Simulation summary

| Crystal | Case | Functional | Remark | Vertical (0 → -1) level relative to the valence band maximum of 4H-SiC [eV] | Lattice relaxation energy following the vertical 0 → -1 transition [eV] | Vertical (-1 → 0) level relative to the valence band maximum of 4H-SiC [eV] | Lattice relaxation energy following the vertical -1 → 0 transition [eV] | ΔQ = (Σ mi ΔR_i²)^½ between charge states 0 and -1 [amu^½ Å] |
|---|---|---|---|---|---|---|---|---|
| a Si vacancy near the interface of SiO2 on the polar faces of 4H-SiC | 3.2 Å into the 4H-SiC from interface 1, the Si face, (0001), of 4H-SiC against SiO2, at a site bonded to 4 C | HSE06 hybrid DFT | one site in one model; a metastable level; the defect moves or rebonds away from this site; this method missed its lab check; includes rebonding | 3.06 | 1.61 | 0.98 | 0.47 | 9.9 |